Calculated properties

compound & symmetry & method & enthalpy of formation [eV per atom] \\
\hline
GaZn₅Hf₆ & Immm, No. 71 & r2SCAN & -0.3 \\
TlCs₃Sb₂ & Ibam, No. 72 & r2SCAN+rVV10 & -0.5 \\
MnAg₂SbS₄ & Pmn2₁, No. 31 & r2SCAN & -0.4 \\
Au₅Cu₆Sb & Immm, No. 71 & r2SCAN & 0.0 \\
VSnInBr₆ & P312, No. 149 & r2SCAN+U+rVV10 & -0.9 \\
InAuS₂ & P2/c, No. 13 & r2SCAN & -0.5 \\
Au₄Ba₃Ge₂ & C2/m, No. 12 & r2SCAN & -0.7 \\
La₄Sb₃Te & I4/mmm, No. 139 & r2SCAN+rVV10 & -1.6 \\